Q: What does r²SCAN give for the (100) surface of marcasite FeS2 (Pnnm) (6.6 Å film)?
A: The mean nearest-neighbor separation is 2.118 Å, the film thickness measured between the outermost atomic centers is 6.140 Å and the shortest interatomic distance is 2.090 Å.

Task: estimate the HSE06 result for monoclinic MgPbS2(100) (C2/m) (14.0 Å thick film).
Answer: mean nearest-neighbor separation 2.640 Å, film thickness measured between the outermost atomic centers 11.38 Å and shortest interatomic distance 2.546 Å

Q: What does r²SCAN give for hexagonal CaCuAs(11-20) (P-6m2) (10.2 Å thick film)?
A: The mean nearest-neighbor separation is 2.527 Å, the film thickness measured between the outermost atomic centers is 8.383 Å and the shortest interatomic distance is 2.279 Å.

Q: What does PBEsol give for a (11-20) thin film of CdInSbSe (around 9 Å in thickness, indices relative to the ordered structure's axes, outermost Sb exchanged for P)?
A: The mean nearest-neighbor separation is 2.597 Å, the out-of-plane distance between the outermost atoms is 7.013 Å and the distance from a substituted site to the nearest host atom in the film is 2.514 Å.

Task: estimate the HSE06 result for the (11-20) surface of Ga2Al2P3As (P3m1) (5.8 Å film).
Answer: mean nearest-neighbor separation 2.345 Å, film thickness measured between the outermost atomic centers 4.453 Å and shortest interatomic distance 2.299 Å

Q: What does r²SCAN give for the (100) surface of Rb2RuCl4Br2 (I4/mmm) (10.7 Å film)?
A: The mean nearest-neighbor separation is 2.622 Å, the film thickness measured between the outermost atomic centers is 10.48 Å and the shortest interatomic distance is 2.314 Å.

Task: estimate the HSE06 result for tetragonal ordered Mg0.5Zn0.5O(100) (P4/nmm) (6.0 Å thick film).
Answer: mean nearest-neighbor separation 1.995 Å, film thickness measured between the outermost atomic centers 4.483 Å and shortest interatomic distance 1.966 Å

Q: What does r²SCAN give for the (11-20) surface of Au2AgInSb (P3m1) (6.4 Å film)?
A: The mean nearest-neighbor separation is 2.755 Å, the film thickness measured between the outermost atomic centers is 5.283 Å and the shortest interatomic distance is 2.679 Å.

Q: What does PBEsol give for a (10-11) thin film of Ta2W3Mo2 (around 11 Å in thickness, indices relative to the ordered structure's axes, outermost Ta exchanged for Ti)?
A: The mean nearest-neighbor separation is 2.631 Å, the out-of-plane distance between the outermost atoms is 10.43 Å and the distance from a substituted site to the nearest host atom in the film is 2.525 Å.

Task: estimate the r²SCAN result for the (10-10) surface of Ta2Ni3Zn (P63/mmc) (4.2 Å film).
Answer: mean nearest-neighbor separation 2.410 Å, film thickness measured between the outermost atomic centers 2.898 Å and shortest interatomic distance 2.310 Å

Q: What does HSE06 give for rhombohedral InAl3PAs3(11-20) (R3m) (10.1 Å thick film)?
A: The mean nearest-neighbor separation is 2.426 Å, the film thickness measured between the outermost atomic centers is 8.746 Å and the shortest interatomic distance is 2.320 Å.

Q: What does r²SCAN give for tetragonal scheelite BiVO4(101) (9.3 Å thick film)?
A: The mean nearest-neighbor separation is 1.787 Å, the film thickness measured between the outermost atomic centers is 8.517 Å and the shortest interatomic distance is 1.646 Å.

Q: What does HSE06 give for monoclinic Zn5S2SeTe2(010) (Cm) (4.0 Å thick film)?
A: The mean nearest-neighbor separation is 2.345 Å, the film thickness measured between the outermost atomic centers is 2.944 Å and the shortest interatomic distance is 2.258 Å.

Q: What does r²SCAN give for tetragonal Mg4YPt2(001) (P42/mnm) (11.1 Å thick film)?
A: The mean nearest-neighbor separation is 2.690 Å, the film thickness measured between the outermost atomic centers is 8.923 Å and the shortest interatomic distance is 2.598 Å.

Q: What does HSE06 give for monoclinic Rb2CaSn2Se4(100) (C2/m) (7.7 Å thick film)?
A: The mean nearest-neighbor separation is 2.919 Å, the film thickness measured between the outermost atomic centers is 6.199 Å and the shortest interatomic distance is 2.696 Å.

Task: estimate the r²SCAN result for monoclinic Ti4AlSb(110) (C2/m) (13.6 Å thick film).
Answer: mean nearest-neighbor separation 2.751 Å, film thickness measured between the outermost atomic centers 12.18 Å and shortest interatomic distance 2.647 Å